compound; symmetry; method; result
AuTi3N; Pm-3m; PET-OMat-S (machine-learned potential); "polycrystalline longitudinal elastic wave velocity vl 5.829 km/s; speed of sound (shear waves, polycrystal) 3.074 km/s; Debye temperature from elastic wave velocities 422.9 K"
LuBa2AsO6; Fm-3m; DFT-PBEsol; "polycrystalline longitudinal elastic wave velocity vl 6.065 km/s; speed of sound (shear waves, polycrystal) 3.522 km/s; Debye temperature from elastic wave velocities 490.6 K"
Al2In3P4As; Imm2; DFT-PBEsol; "polycrystalline longitudinal elastic wave velocity vl 5.347 km/s; speed of sound (shear waves, polycrystal) 2.920 km/s; Debye temperature from elastic wave velocities 337.3 K"
Zn2AuTa; Fm-3m; MACE-MPA-0 (machine-learned potential); "polycrystalline longitudinal elastic wave velocity vl 3.691 km/s; speed of sound (shear waves, polycrystal) 1.690 km/s; Debye temperature from elastic wave velocities 225.8 K"
Cd3MgBa2Ge4; C222; DFT-r2SCAN; "polycrystalline longitudinal elastic wave velocity vl 3.885 km/s; speed of sound (shear waves, polycrystal) 2.257 km/s; Debye temperature from elastic wave velocities 255.3 K"
aluminum arsenate (AlAsO4); F-43m; DFT-PBEsol; "polycrystalline longitudinal elastic wave velocity vl 8.117 km/s; speed of sound (shear waves, polycrystal) 3.691 km/s; Debye temperature from elastic wave velocities 454.3 K"
Zn3In3AsP2Te3; Cm; HISS; "polycrystalline longitudinal elastic wave velocity vl 4.368 km/s; speed of sound (shear waves, polycrystal) 2.407 km/s; Debye temperature from elastic wave velocities 265.5 K"
Nb5Ge; Cmmm; DFT-PBEsol; "polycrystalline longitudinal elastic wave velocity vl 5.147 km/s; speed of sound (shear waves, polycrystal) 2.038 km/s; Debye temperature from elastic wave velocities 267.3 K"
IrMoTi2; Fm-3m; PET-OMAD-S (machine-learned potential); "polycrystalline longitudinal elastic wave velocity vl 5.373 km/s; speed of sound (shear waves, polycrystal) 2.775 km/s; Debye temperature from elastic wave velocities 377.4 K"
GaAlIn4N6; Pm; DFT-PBEsol; "polycrystalline longitudinal elastic wave velocity vl 6.119 km/s; speed of sound (shear waves, polycrystal) 3.216 km/s; Debye temperature from elastic wave velocities 446.0 K"
GaBNSb; P3m1; DFT-PBEsol; "polycrystalline longitudinal elastic wave velocity vl 5.715 km/s; speed of sound (shear waves, polycrystal) 3.277 km/s; Debye temperature from elastic wave velocities 440.1 K; Fermi-surface average of vF 4.085 10⁵ m/s"
Cu4RuNb; F-43m; MACE-MPA-0 (machine-learned potential); "polycrystalline longitudinal elastic wave velocity vl 5.418 km/s; speed of sound (shear waves, polycrystal) 2.624 km/s; Debye temperature from elastic wave velocities 373.5 K"